DFT results

Calculations on a Sc4CN(010) slab (C2/m) (t_film = 9.7 Å) with TM (remark: doubtful: it includes the strain energy of another functional's geometry) yield a surface formation energy of 2.11 J/m^2.

With mTASK, we obtain for the (11-20) surface of FrK2H3 (P-3m1) (6.2 Å film) (remark: doubtful) a theoretical direct band gap of 3.740 eV.

Calculations on a MgSc3Ni2(110) slab (P4/mmm) (t_film = 4.4 Å) with DFT-PBEsol yield an average DOS within approximately ±0.2 eV of the Fermi level of 0.909 states/eV per atom.

Calculations on a ruthenium atom occupying a rhodium lattice site in Nb2Mn3Rh (P6_3/mmc) (1 of 6 replaced) with GAM yield an average DOS within approximately ±0.4 eV of the Fermi level of 1.186 states/eV per atom.